According to PET-OMAD-S (machine-learned potential), tetragonal Sr2SSe in P4/mmm has a volume of 28.2 Å³ per atom.

At the DFT-PBEsol level, tetragonal AuReO4 in I-4 shows a volume of 19.8 Å³ per atom.